Simulation summary

At the HISS level, the O interstitial near the interface between HfO₂/SiO₂ and Si₀.₇₅Ge₀.₂₅(001) strained to Si (0.0 Å into the Si0.75Ge0.25 from interface 1, the upper (001) face of Si0.75Ge0.25 against SiO2, bonded to 2 Si at charge 0, bonded to 2 Si at charge -2, Fermi level at the VBM of Si0.75Ge0.25, against O2 molecules) (remark: one site in one model; the defect moves or rebonds away from this site; not converged with the cell's size; not checked against measurements) shows a formation energy, charge state 0 of -4.17 eV.
According to r2SCAN, oxygen interstitial close to the amorphous HfO₂/amorphous Al₂O₃ interface (1.8 Å from interface 1 inside amorphous HfO₂, coordinated by 2 Al + 1 O in the +2 charge state and by 4 Al in the -2 state, Fermi level at the a-HfO₂ valence-band maximum, isolated O₂ molecule as reference) (remark: one site in one model; its depth differs with its charge; not checked against measurements) has a formation energy, charge state +1 of 0.94 eV.
At the r2SCAN+rVV10//rev-vdW-DF2 level, AlH(CH₃)₂Cl on the Al-terminated (100) surface of NiAl (remark: the same calculation in rev-vdW-DF2 missed its lab check; a bond is so stretched that an adsorbate may be little more than its pieces; some starts fell apart, so it may be short-lived) shows a formation energy relative to Al(s), CH₄(g), HCl(g) and H₂(g) of -2.40 eV.
At the DD-PBE0 level, fluorine substituting for oxygen in amorphous indium gallium oxide with In:Ga = 2:1 (E_F = E_C, relative to ½F₂ and ½O₂, O site with In neighbors at 2.12, 2.15, 2.24 and 2.26 Å in the pristine host) (remark: a learned potential made the glass; not checked against measurements; one site in one model; it settled at another place or with other bonds; includes a lasting rearrangement of the glass) shows a formation energy of the defect in the +1 charge state of -1.32 eV.
At the HSE06 level, oxygen vacancy (V_O) in amorphous indium gallium magnesium oxide with In:Ga:Mg = 1:1:1 (mean over 6 sites with 1 In + 1 Ga + 1 Mg around the O site, Fermi level at the conduction band minimum, against ½O2) (remark: a learned potential made the glass; not checked against measurements) shows a formation energy of the defect in the +2 charge state of 4.50 eV.
According to optB88-vdW//rev-vdW-DF2, Ir(CH2CHCHCH2)Cp adsorbed on Ir(211) precovered with 7.7 O per nm² (1.82 nm² cell) (remark: the same calculation in rev-vdW-DF2 missed its lab check on clean surfaces) has a formation energy (against Ir(CH2CHCHCH2)Cp(g)) of -2.36 eV and a ΔE_ads relative to the clean surface (positive = weaker adsorption) of 1.93 eV.
According to RPBE//rev-vdW-DF2, adsorbed N(CH₃)₂ on the Si-terminated (101̄2) surface of TaSi₂ at a preadsorbed Si coverage of 11.8 atoms nm⁻² (slab area 1.53 × 10⁻¹⁴ cm² per cell) (remark: the same calculation in rev-vdW-DF2 missed its lab check on clean surfaces) has an E_f [CH₄(g)/NH₃(g)/H₂(g) reference] of 1.62 eV and a ΔE_ads relative to the clean surface (positive = weaker adsorption) of -0.21 eV.
At the HSE06 level, amorphous Ga-Zn-O (Ga:Zn = 5:1) containing one interstitial N₂ molecule (avg. of sites next to voids, E_C − E_F = 0, ref. N₂(g)) (remark: a learned potential made the glass; not checked against measurements; without dispersion) shows a formation energy of the defect in the 0 charge state of 1.38 eV.
According to r2SCAN, self-trapped holes (a peroxide at charge +2) in amorphous Ga-Zn oxide (Ga:Zn = 1:5) (on atoms within a few Å of an O site at the valence band maximum, originally bonded to Ga at 1.89 Å, Zn at 2.02 Å, Zn at 2.08 Å and Zn at 2.16 Å, Fermi level at the CBM, relative to the perfect film) (remark: a learned potential made the glass; not checked against measurements, and a related check on crystals missed; a single hole may be bound too weakly; one site in one model; includes a lasting rearrangement of the glass; a lower form of another sort isn't counted; the holes would rather be in the valence band) has a formation energy of the defect in the +1 charge state of 1.98 eV.
At the r2SCAN+rVV10//rev-vdW-DF2 level, Rh(PF₃)(ads) on Rh(100) (remark: the same calculation in rev-vdW-DF2 missed its lab check; a ligand is bound by another atom than usual) shows a formation energy relative to Rh(s), HF(g), PH₃(g) and H₂(g) of -2.80 eV.
At the HISS level, N_O near the Al₂O₃/GaN(0001) interface (1.8 Å into the amorphous Al2O3 from interface 2, the N face, (000-1), of GaN against Al2O3, at a site bonded to 3 Al, Fermi level at the VBM of GaN, against N2 molecules and O2 molecules) (remark: one site in one model; includes a wider rearrangement of the stack; not checked against measurements) shows a formation energy, charge state +3 of 3.62 eV and a formation energy, charge state +2 of 3.45 eV.
According to HSE06, O_i near the interfaces of the HfO₂/SiO₂/Si(001) stack (0.6 Å into the Si from interface 1, the upper (001) face of Si against SiO2, bonded to 2 Si at charge 0, bonded to 2 Si at charge -2, Fermi level at the VBM of Si, against O2 molecules) (remark: one site in one model; its rebonding leaves an atom further out short of a bond; not converged with the cell's size; its depth differs with its charge; not checked against measurements) has a formation energy, charge state -1 of -0.86 eV.
At the r2SCAN level, interstitial H close to the interface of a nitrided SiO₂ layer on 4H-SiC(112̄0) (4.9 Å into the amorphous SiO2 from interface 2, bonded to 1 O at charge +1, bonded to 1 Si at charge -1, Fermi level at the VBM of 4H-SiC, against H2 molecules) (remark: one site in one model; not checked against measurements) shows a formation energy, charge state +1 of 0.16 eV and a formation energy, charge state 0 of 2.28 eV.
According to r2SCAN+rVV10//rev-vdW-DF2, atomic Pt adsorbed on Si-terminated PtSi(011) (axes b < a < c) precovered with 10.1 Si per nm² (1.58 nm² cell) (remark: the same calculation in rev-vdW-DF2 missed its lab check on clean surfaces; the surface itself rearranges) has an E_f vs. bulk Pt of -1.33 eV and a ΔE_ads relative to the clean surface (positive = weaker adsorption) of -1.84 eV.
At the RPBE//rev-vdW-DF2 level, atomic H adsorbed on Ni-terminated δ-Ni₂Si(100) (axes b < a < c) precovered with 11.5 Si per nm² (slab area 1.05 × 10⁻¹⁴ cm² per cell) (remark: the same calculation in rev-vdW-DF2 missed its lab check on clean surfaces; the surface itself rearranges; the layer rearranges into a higher form than its reference, and a lower one may exist) shows a formation energy w.r.t. H₂ gas of -0.37 eV and a ΔE_ads relative to the clean surface (positive = weaker adsorption) of -0.19 eV.
At the RPBE//rev-vdW-DF2 level, CH3CH2O adsorbed on Mo(110) precovered with 10.7 CO per nm² (1.12 nm² cell) (remark: the same calculation in rev-vdW-DF2 missed its lab check on clean surfaces) shows an E_f [CH₄(g)/H₂O(g)/H₂(g) reference] of 2.64 eV and a ΔE_ads relative to the clean surface (positive = weaker adsorption) of 1.68 eV.
At the r2SCAN level, interstitial hydrogen near the SiO₂-on-Si₀.₅Ge₀.₅(001) interface, Si₀.₅Ge₀.₅ strained to Si (8.6 Å into the Si0.5Ge0.5 from interface 1, bonded to 1 Ge + 1 Si at charge +1, bonded to 1 Si at charge -1, Fermi level at the VBM of Si0.5Ge0.5, against H2 molecules) (remark: one site in one model; includes a wider rearrangement of the stack; not checked against measurements) shows a formation energy, charge state +1 of 1.45 eV and a formation energy, charge state 0 of 1.74 eV.
At the HISS level, Cl on O's site in amorphous In-Ga-Zn oxide (In:Ga:Zn = 3:2:1) (at an O site originally bonded to Ga at 1.89 Å, Zn at 1.94 Å, In at 2.18 Å, In at 2.49 Å, Fermi level at the conduction band minimum, against ½Cl2 and ½O2) (remark: a learned potential made the glass; not checked against measurements; one site in one model; includes a lasting rearrangement of the glass) shows a formation energy of the defect in the +1 charge state of 2.45 eV.
At the rev-vdW-DF2 level, CH3CH(CH2)CH3 adsorbed on Al-terminated θ-CuAl2(001) precovered with 2.7 (Cp) per nm² (slab area 1.83 × 10⁻¹⁴ cm² per cell) (remark: this method missed its lab check on clean surfaces; the layer rearranges into a higher form than its reference, and a lower one may exist) shows a reaction energy of formation from gaseous CH₄ and gaseous H₂ of 2.86 eV.
According to HISS, interstitial H near the SiO₂/Al₀.₂₅Ga₀.₇₅N interfaces on both polar faces (0.0 Å into the amorphous SiO2 from interface 2, the N face, (000-1), of Al0.25Ga0.75N against SiO2, bonded to 1 O at charge +1, bonded to 1 N at charge -1, Fermi level at the VBM of Al0.25Ga0.75N, against H2 molecules) (remark: one site in one model; its depth differs with its charge; not checked against measurements) has a formation energy, charge state +1 of -2.87 eV.
At the r2SCAN+rVV10//rev-vdW-DF2 level, Ta((CH3)3CN)(HN(CH3)2)(NH) adsorbed on N-terminated ε-TaN(10-11) (remark: the same calculation in rev-vdW-DF2 missed its lab check) shows a formation energy relative to Ta(s), CH₄(g), NH₃(g) and H₂(g) of 0.19 eV.
According to rev-vdW-DF2, Al(C₂H₅)Cl on Al-terminated D0₂₃-ZrAl₃(110) (remark: this method missed its lab check) has a formation energy relative to Al(s), CH₄(g), HCl(g) and H₂(g) of -0.92 eV.
According to r2SCAN+rVV10//rev-vdW-DF2, Ti(CH₃) on Si/Ti-terminated Ti₅Si₃(0001) (remark: the same calculation in rev-vdW-DF2 missed its lab check; run without spin, with rev-vdW-DF2's change with spin added; the program warned about an electronic state) has an E_f [reference phases: Ti(s), CH₄(g), H₂(g)] of -0.23 eV.
At the HSE06 level, a Ge vacancy near the interface of GeO2 on Ge(001) (0.1 Å into the amorphous GeO2 from interface 2, at a site bonded to 1 Ge + 3 O, Fermi level at the VBM of Ge, against Ge) (remark: one site in one model; includes a wider rearrangement of the stack; not converged with the cell's size; not checked against measurements) shows a formation energy, charge state +2 of 1.45 eV.